Calculated properties

compound & space group & case & functional & remark & result \\
\hline
aqueous-phase scission of the tantalum–oxygen bond in TaO(OH)2-OTaO(OH)2 (a molecular model for Ta2O5) by HF & - & 3 further explicit waters, etchant at 1 mol/L, a path on which the metal first binds the new group & r²SCAN-D4/SMD//B3LYP-D4 & this method missed its lab check; the metal has fewer neighbors than in many solids, so may react far more easily than its film; the metal may hold too few waters; ωB97M-V's barriers on metals are below measured ones; forms with a further bridge, which can be much lower, were left out & free energy of activation ΔG_act (25 °C, max. rise from reactants or any prior minimum) 63.3 kJ/mol; decadic logarithm of the Eyring–Polanyi rate per bond in s⁻¹ at 25 °C with etchant at 1 mol dm⁻³ 1.7 \\
one V atom on free-standing monolayer 1T-PtS2 with one S vacancy in the upper face & - & where it lands from above, in a periodic sheet of 47 atoms & HSE06+rVV10 on r²SCAN+rVV10 geometries & - & absolute HOMO level on the vacuum scale, atom side -6.55 eV; LUMO level, with the atom-side vacuum level as zero -4.26 eV \\
rutile O2Ti & - & copper dopant on a titanium site (CuTi), net spin 1 μB at charge -2 and 0 μB at charge -3 & DD-r²SCAN + one-dimensional multiphonon theory with HSE06 coupling & a lower electronic state was found; depends on the cell's size; other routes probably dominate; such values missed their lab check badly, and real capture can be far faster & electron capture cross-section σn at room temperature via direct multiphonon emission, defect charge q = -2 before capture 3.8e-17 cm² \\
pristine RuAl(110) & - & surface Ru atom (bonded to 6 Al and 4 Ru, and to 2 C and Ni of the adsorbate; 0.2 Å above the adsorbate-free surface's top heavy atom; one of 2 alike) beside intact adsorbed NiCp2, coverage 1.00 per nm² & RPBE ΔSCF on r²SCAN+rVV10 geometries & its lab check passed, but had no case like this; partly dissociated, with a bond stretched by over 18% & ΔBE(Ru 3d5/2) vs. the substrate peak 0.27 eV \\
otherwise clean GaP(110) surface & - & reaction C2H5* + H* → C2H6(g) (recombinative desorption) at two bonded surface atoms (Ga-C2H5 and P-H), 1.25 nm² cell & r²SCAN+rVV10 & its k-points omit Γ, so the gap may be too wide & lowest unoccupied orbital energy of the slab on the vacuum scale after the step, once any gaseous product has left -3.92 eV \\
α-AlF3(01-12) carrying one AlF3 adspecies & - & added Al atom (originally bonded to 5 F) carrying 3 dmae (the surface has 3 F fewer; dmae = 2-dimethylaminoethoxide), 1.92 nm² cell & r²SCAN+rVV10 & - & Bader atomic charge of Al 2.61 e; total Bader charge on the ligands -2.39 e; Δz(Al), outward positive -0.05 Å; minimum Al-surface bond length 1.91 Å; residual coordination number of the Al atom to the surface 1 \\
clean C54-TiSi2(001) & - & F atom (bonded to C, and to Ti of the surface; one of 2 alike) of intact adsorbed CF2, coverage 0.64 per nm² & RPBE ΔSCF on r²SCAN+rVV10 geometries & its lab check passed, but had no case like this; the thin slab distorts; the surface is metastable, as it has a lower form; at best metastable, as a reacted form is lower & BE(F 1s) relative to the Fermi edge with single-line experimental calibration 686.03 eV \\
ZnTe (space group F-43m) doped with P to 1.1×10²¹ cm⁻³ (6.25% substitution of Te) & - & periodic array of neutral dopants, at the undoped r2SCAN+rVV10 lattice, no spin-orbit coupling & TASK on r²SCAN geometries & the same calculation in HSE06 missed its lab check & calculated change in the gap between the host-like VBM and CBM on doping -0.036 eV \\
HfO4Zr & Pc & carbon dopant on an oxygen site adjacent to a tungsten dopant on a hafnium site (CO–WHf), polar orthorhombic phase, Hf and Zr in alternate (001) planes, charge -1, spin 1/2, on the O site with 1 Hf and 2 Zr at a mean 2.11 Å, about C1 symmetry, nucleus: Zr with 6 O at 2.10 to 2.28 Å and 1 C at 2.15 Å, 3.53 Å from the atom with the most spin & DFT-HSE06 & - & Voronoi atomic spin population ρ -0.008 electrons; local s-channel spin population (PAW-sphere projection) -0.002 electrons; integrated p spin density inside the atomic PAW sphere -0.001 electrons; atomic d spin population ρd (PAW sphere) -0.005 electrons \\
amorphous In-Zn oxide (In:Zn = 5:1) & - & O atom (bonded to 4 In at 2.17 to 2.22 Å), defect-free, quenched sample 6 & HSE06 on r²SCAN geometries & such values missed their lab check; a learned potential made the glass & nuclear quadrupole coupling constant C_Q of ¹⁷O -1.62 MHz \\
the reactant complex of the gas-phase ligand exchange Rh(CH2CHCH2)3 + Al(N(CH3)2)3 → Rh(CH2CHCH2)2(N(CH3)2) + Al(CH2CHCH2)(N(CH3)2)2 & - & singlet & r²SCAN-D4//ωB97X-D3(BJ) & not checked against measurements & enthalpy at 298 K with respect to the infinitely separated reactants -30.0 kJ/mol \\
wurtzite ZnO & P63mc & Cr on Zn's site, charge +1, 3 unpaired electrons, no free-carrier scattering, 1e20 defects/cm³ & PBEsol (partly with r²SCAN force constants) + T-matrix and Boltzmann transport & the same calculation in r2SCAN missed its lab check on dopants that give free carriers; leaves out scattering by the defect's spin or reorientation; the longest shear waves are probably too slow; the force constants are rough; sensitive to a small gap between the defect's levels & mean phonon-defect scattering rate at 0.5 THz (mass perturbation only) 0.00053 ns⁻¹; mean phonon-defect scattering rate at 1 THz (mass perturbation only) 0.0080 ns⁻¹ \\